Within PBEsol+SOC, PrCsS2 (R-3m, no. 166) (at 1 GPa) is found to have a density of states N(E) averaged over approximately EF ± 0.2 eV of 1.831 states/eV per atom, a largest local magnetic moment (spin contribution) of 1.853 Bohr magnetons and a magnitude of the largest atomic orbital magnetic moment of 2.000 Bohr magnetons.
Within optB88-vdW, Zn3Cu2AgHf3 (P-62m, no. 189) is found to have a density of states N(E) averaged over approximately EF ± 0.2 eV of 0.652 states/eV per atom.